compound & system & theory & remark & log10 of the ZPE-corrected reverse rate constant in s⁻¹ at 125 °C & log10 of the ZPE-corrected reverse rate constant in s⁻¹ at 400 °C \\
\hline
a Ge dangling bond (backed by two Si and one Ge) near the interface of SiO2 on relaxed Si0.75Ge0.25(001) & 1.4 Å into the Si0.75Ge0.25 from interface 1, total charge +1, reaction: Ge-H + H on an anion → bare Ge + H2 & HISS + transition-state theory with a kT/h prefactor & one path at one site in one model; the same calculation in HSE06 missed its lab check & 8.4 & 10.5 \\
•Si≡Si3 defect near the HfO2/Si(001) interface & 0.6 Å into the Si from interface 1, the upper (001) face of Si against HfO2, total charge +1, reaction: Si-H → bare Si + H in a nearby bond & r2SCAN + transition-state theory with a kT/h prefactor & one path at one site in one model; the same calculation in HSE06 missed its lab check & 1.8 & 6.6 \\
an O vacancy near the interface of SiO2 on Si0.5Ge0.5(001) strained to Si & 0.9 Å into the Si0.5Ge0.5 from interface 1, total charge 0, reaction: Si-Si + H2O → Si-OH + H-Si & r2SCAN+rVV10 + transition-state theory with a kT/h prefactor & one path at one site in one model; the bonds that change differ from those named; not checked against measurements & -6.6 & 1.6 \\
Si dangling bond backed by two Si and one Ge near the interface of the HfO2/SiO2 stack on Si0.5Ge0.5(001) strained to Si & 0.6 Å into the Si0.5Ge0.5 from interface 4, the lower (001) face of Si0.5Ge0.5 against SiO2, total charge +1, reaction: Si-H + H on an anion → bare Si + H2 & HSE06 + transition-state theory with a kT/h prefactor & one path at one site in one model; this method missed its lab check & 8.5 & 10.5 \\